* Au₃Sn₆BiSb₂ (space group C2/m, monoclinic), -1.5% uniaxial strain along [001]: DFT-PBEsol DOS within ~0.4 eV of EF 0.461 states/eV per atom
* Al₅N₂SbP₂ (space group Cm, monoclinic): DFT-r2SCAN DOS within ~0.4 eV of EF 0.092 states/eV per atom, maximum phonon frequency at Γ (simulation cell) 688.4 1/cm, mixing enthalpy with respect to Imm2 Al₅N₂P₃ and Imm2 Al₅N₂Sb₃ 15.43 meV per atom
* Ni₂PtB₃ (space group C2/m, monoclinic): DFT-PBEsol DOS within ~0.4 eV of EF 0.271 states/eV per atom, shear modulus (VRH average) 58.57 GPa, isotropic Young's modulus in the Voigt–Reuss–Hill (VRH) scheme 161.0 GPa, maximum phonon frequency at Γ (simulation cell) 778.7 1/cm, mixing enthalpy with respect to R-3m PtB and R-3m NiB -11.96 meV per atom, Poisson's ratio νH in the Hill approximation 0.375
* Cu₅Sn (space group P2/m, monoclinic): DFT (LDA) DOS within ~0.4 eV of EF 0.278 states/eV per atom